Task: estimate the harmonic transition-state theory on RPBE//rev-vdW-DF2 result for CH3C(O)CHC(O)O(ads) → CH3C(CH)O(ads) + CO2(ads) on Cu(111).
Answer: log10 k_fwd (s⁻¹) at 200 °C 7.3, log10 k_fwd (s⁻¹) at 300 °C 8.5, log10 k_fwd (s⁻¹) at 400 °C 9.3 and log10(k_rev/s⁻¹) at 300 °C, per site at unit coverages 0.8

Task: estimate the r2SCAN meta-GGA result for Si (Fd-3m) with Ge on 1.85% of the Si sites (9.2×10²⁰ cm⁻³) (periodic array of neutral dopants, at the undoped r2SCAN lattice) (remark: not checked against measurements).
Answer: calculated strain-induced band-gap shift (dopant lattice strain only) 0.004 eV